Simulation summary

- triclinic Zn6Mn5Ge3N14 (P1): r²SCAN (remark: the magnetic order is undecided) magnetic moment 0.0 μB per atom
- MgGaAlSiN4 (I-4): r²SCAN+rVV10 magnetic moment 0.0 μB per atom
- cubic ZrB12 (Fm-3m): r²SCAN magnetic moment 0.0 μB per atom
- rhombohedral Na3Zr4Se7 (R3): r²SCAN magnetic moment 0.0 μB per atom
- hexagonal FeZn3 (P6_3/mmc): r²SCAN magnetic moment 0.0 μB per atom
- trigonal NaHo2Te3 (P3m1): r²SCAN (remark: 4f moments left out) magnetic moment 0.0 μB per atom
- rhombohedral Nd3Th4N7 (R3): GGA-PBEsol (remark: 4f moments left out) magnetic moment 0.0 μB per atom
- Li2Cd5SiTe8 (I-4m2): r²SCAN+rVV10 magnetic moment 0.0 μB per atom